Calculated properties

* amorphous InGaZnO4 quenched at 3 K/ps, O atom (bonded to 1 In, 1 Ga and 1 Zn; to 2 Ga and 1 Zn without the defect; 2.72 Å from the defect) at an O vacancy holding two H (charge +2; as one H on metal and a hydroxyl; the missing O was bonded to 1 In, 1 Ga and 1 Zn; nearest metals In at 2.0 Å, Ga at 2.0 Å, Zn at 2.5 Å, Zn at 2.9 Å and Ga at 2.9 Å): r2SCAN (remark: not checked against measurements; a learned potential made the glass; without the cell's charged background, about 0.2 eV higher per unit of positive charge; with the core hole its sign may differ) initial-state O 1s binding-energy shift (relative to its element's mean in the defect-free film) 0.13 eV, initial-state O 1s binding-energy shift (relative to the same atom without the defect) 0.52 eV